Simulation summary

Q: What does MACE-MPA-0 (machine-learned potential) give for GaNbO4 (space group P1) (P1 chemical order, 65% hetero-pairs)?
A: The vt (polycrystal) is 3.107 km/s and the θD from the mean sound velocity is 439.4 K.

Q: What does WC give for SrCaFeGeO6 (space group P4/nmm) (remark: doubtful: it includes the strain energy of another functional's geometry)?
A: The ΔEf is -2.18 eV per atom.

Task: estimate the PET-OMat-S (machine-learned potential) result for Ag4In4Se5S3 (space group P1) (+2% biaxial strain in the (001) plane, other dimensions held).
Answer: strain energy Es 6.790 meV atom⁻¹ and average in-plane stress (tensile positive) 1.904 GPa

Q: What does GGA-PBEsol give for GaAl4P5 (space group I-4m2)?
A: The vt (polycrystal) is 4.171 km/s and the θD from the mean sound velocity is 505.7 K.

Q: What does HSE give for BeCu2GeS4 (space group I-4) ((001) in-plane biaxial strain of -1.5%)?
A: The calculated minimum direct energy gap is 2.594 eV, the median energy of optical transitions is 7.070 eV, the strain energy Es is 2.977 meV atom⁻¹ and the average in-plane stress (tensile positive) is -1.796 GPa.

Q: What does rMGGAC give for LiSb3O4Cl2 (space group Amm2)?
A: The calculated minimum direct energy gap is 2.938 eV.

Task: estimate the GGA-PBEsol result for ScNi4Zn (space group F-43m) (+1.5% biaxial strain in the (001) plane).
Answer: average DOS within approximately ±0.2 eV of the Fermi level 0.654 states/eV per atom, strain energy Es 4.245 meV atom⁻¹ and average in-plane stress (tensile positive) 3.596 GPa

Task: estimate the r2SCAN+rVV10 result for InSb3STe5 (space group Cm).
Answer: bulk modulus B 28 GPa